Computed values

formula; space group; system; method; remark; result
rhombohedral ZrICl; R3m; -; r2SCAN, without spin-orbit coupling; -; average electron effective mass 0.70 mₑ
Na2PtH4; I4/mmm; temperature: 600, bands: hse06, doping: 20; Boltzmann transport at a constant relaxation time (r2SCAN's bands fitted to HSE06's, with spin-orbit coupling); -; "S (n-type, 10²⁰ cm⁻³, 600 K, constant τ) -132 μV K⁻¹; transport effective mass of electrons for n = 10²⁰ cm⁻³ at 600 K 0.54 mₑ; n-type Nv*K* at 600 K and a carrier density of 10²⁰ cm⁻³ 1.0; n-type PF_max (600 K, τ = 10 fs) 9.1 μW/(cm K²); n-type PF_max (best axis, 600 K, τ = 10 fs) 12.5 μW/(cm K²); n-type power factor anisotropy at 600 K (best-axis peak over worst-axis value at the same doping) 1.7"
orthorhombic Ba3SrSn3Si; Imm2; -; r²SCAN; -; net spin moment 0.0 μB per atom
orthorhombic NaCaI3; Pnma; -; r2SCAN+rVV10; -; formation energy -1.7 eV atom⁻¹
orthorhombic Ba2CdAs2; Cmc21; gap: HSE06, wavelength: 589, thickness: 500; r2SCAN+rVV10 with independent particles and HSE06's gap, where absorption reaches 1 per μm; -; photon energy at which the absorption coefficient reaches 1 μm⁻¹ 1.29 eV
LiYS2; R-3m; -; r²SCAN; without LO-TO splitting; maximum zone-center phonon frequency (no LO-TO splitting) 312 1/cm
SrAg4As2; R-3m; -; r²SCAN; -; volume 21 A^3/atom
orthorhombic Na2SrSnS4; Fmm2; -; r2SCAN+rVV10; -; static k value 14
rhombohedral Ti2CN; R-3m; -; r2SCAN+rVV10; -; volume 10 A^3/atom
hexagonal HfNbN2; P63/mmc; -; phonons alone in PBEsol, at 300 K; -; 300 K mean free path of conduction electrons 2.3 nm
Li3PdHF2; R-3m; -; r²SCAN; -; "density ρ 4.29 g/cm³; energy relative to the most stable decomposition products 50 meV atom⁻¹; cohesive energy of the solid 3.79 eV atom⁻¹; density of states at the Fermi level 0.09 per eV per atom"
rhombohedral cesium hexafluorobromate; R-3; gap: own, wavelength: 589, thickness: 500; r2SCAN+rVV10 with independent particles and r2SCAN+rVV10's gap, at long wavelengths; -; "long-wavelength refractive index (IPA) 1.80; static birefringence Δn (IPA) 0.003"
monoclinic KLaSiS4; P21; -; r²SCAN; -; "maximum electromechanical coupling coefficient k_t² 11.2 %; largest d33 over all crystal orientations 19.4 pC/N; highest longitudinal piezoelectric stress constant 0.84 C m⁻²; largest thin-film transverse piezoelectric coefficient e31,f 0.33 C m⁻²; maximum longitudinal piezoelectric voltage coefficient 139.5 mV m/N; maximum piezoelectric energy-harvesting FOM (e31,f)²/(ε_0ε_r) 1.3 GPa"
tetragonal VGaAl2; P4/nmm; -; r²SCAN; -; volume 14 A^3/atom
monoclinic MgBeS4; P21; -; r²SCAN; -; volume 17 A^3/atom
tetragonal thorium monoselenide; P4/nmm; -; phonons alone in r2SCAN, at 300 K; -; 300 K mean free path of conduction electrons 7.4 nm
monoclinic V3Te4; C2/m; -; r2SCAN+rVV10; -; computed bandgap 0.0 eV
rhombohedral KZn2O(BO3); R3; -; r²SCAN; -; volume 14 A^3/atom
Nd2Ge2O7; P21/c; temperature: 300; Boltzmann equation in PET-OMat, on a structure that the potential relaxed and DFT didn't; -; "average lattice thermal conductivity at room temperature from the Boltzmann transport equation with a machine-learned potential 2.10 W/mK; MLIP-BTE lattice thermal conductivity κL in the best-conducting direction at room temperature 2.45 W/mK; lowest directional lattice thermal conductivity at room temperature from the Boltzmann transport equation with a machine-learning interatomic potential 1.82 W/mK; lattice thermal conductivity anisotropy ratio κ_max/κ_min at room temperature (BTE, machine-learned potential) 1.35; average lattice thermal conductivity without isotope scattering at room temperature from the Boltzmann transport equation with a machine-learned interatomic potential 2.11 W/mK; mean ratio of phonon linewidth to phonon frequency at room temperature from the Boltzmann equation with MLIP force constants 2.4 %"
rhombohedral LuGaSe2; R3m; -; r²SCAN; -; formation energy -1.3 eV atom⁻¹
monoclinic Gd2Mo2C2N; C2/m; -; r²SCAN; -; net spin moment 0.0 μB per atom
monoclinic Tl8B2Se6BrCl; Cm; -; r²SCAN; -; net spin moment 0.0 μB per atom
AgCa2YS4; P2/m; -; r²SCAN; -; volume 22 A^3/atom
tetragonal BaMgIn3; I-4m2; -; PBEsol; -; "density ρ 5.89 g/cm³; density of states at the Fermi level 0.33 per eV per atom"